Calculated properties

Within r²SCAN on HSE06 geometries, Cl on O's site next to F on O's site in monoclinic ZrO2 in P21/c (charge -1, spin 1/2, on the O site with 3 Zr at a mean 2.09 Å and the O site with 3 Zr at a mean 2.09 Å, about C1 symmetry, nucleus: Zr with 7 O at 2.06 to 2.26 Å, 3.19 Å from the atom with the most spin) (remark: hardly checked against measurements for such a metal; this charge is never the stable one; the orbital term is left out, and may be large; the isotropic part lacks core polarization; in a test radical the isotropic part was over 25% off the all-electron value) is found to have a ⁹¹Zr anisotropic hyperfine coupling constant b (A∥ = a + 2b) of -5.23 MHz.